* excess Be atom in non-crystalline Ru<sub>70</sub>Ta<sub>30</sub>, optimized from starting points in the largest free-volume pockets, avg. over sites: DFT (r2SCAN) (remark: not checked against measurements; a learned potential made the glass; some hops end in hardly any well) E<sub>sol</sub> at the saddle point of the easiest hop, referenced to bulk Be 0.68 eV
* an extra Ge atom in amorphous Ru46W28N26, relaxed from the largest voids, mean over sites: PBEsol on r²SCAN geometries (remark: the same calculation in r2SCAN missed its lab check; a learned potential made the glass; other atoms move most in some hops; an estimate, as the glass settled further at some sites; single hops understate the barrier to diffusion) E<sub>sol</sub> at the saddle point of the easiest hop, referenced to bulk Ge 1.19 eV
* excess Sn atom in non-crystalline W<sub>36</sub>Si<sub>14</sub>N<sub>50</sub>, optimized from starting points in the largest free-volume pockets, avg. over sites: DFT (r2SCAN) (remark: this method missed its lab check; a learned potential made the glass; an estimate, as the glass settled further at some sites; other atoms move most in some hops; some hops don't start from their lowest state; single hops understate the barrier to diffusion) E<sub>sol</sub> at the saddle point of the easiest hop, referenced to bulk Sn 3.39 eV
* excess Ge atom in non-crystalline Ru<sub>70</sub>Ta<sub>30</sub>, optimized from starting points in the largest free-volume pockets, avg. over sites: DFT (r2SCAN) (remark: not checked against measurements; a learned potential made the glass; other atoms move most in some hops) E<sub>sol</sub> at the saddle point of the easiest hop, referenced to bulk Ge 0.84 eV
* an extra Mg atom in amorphous TiB2, relaxed from the largest voids, mean over sites: RPBE on r²SCAN geometries (remark: the same calculation in r2SCAN missed its lab check; a learned potential made the glass; the glass settled further at some sites; other atoms move most in some hops; an estimate, as the glass settled further at some sites; single hops understate the barrier to diffusion) E<sub>sol</sub> at the saddle point of the easiest hop, referenced to bulk Mg 4.22 eV
* an extra Nb atom in amorphous Cu50Ta50, relaxed from the largest voids, mean over sites: PBEsol on r²SCAN geometries (remark: not checked against measurements; a learned potential made the glass; some hops end in hardly any well) E<sub>sol</sub> at the saddle point of the easiest hop, referenced to bulk Nb 2.00 eV
* an extra Re atom in amorphous Ni50Zr50, relaxed from the largest voids, mean over sites: PBEsol on r²SCAN geometries (remark: not checked against measurements; a learned potential made the glass; some hops end in hardly any well; other atoms move most in some hops) E<sub>sol</sub> at the saddle point of the easiest hop, referenced to bulk Re 1.52 eV
* an extra Bi atom in amorphous Ru50Ti50, relaxed from the largest voids, mean over sites: RPBE on r²SCAN geometries (remark: not checked against measurements; a learned potential made the glass; other atoms move most in some hops) E<sub>sol</sub> at the saddle point of the easiest hop, referenced to bulk Bi 2.12 eV